formula & space group & method & bulk modulus [GPa] \\
\hline
LaCuN$_{3}$ & R-3m, #166 & MACE-MPA-0 (machine-learned potential) & 157 \\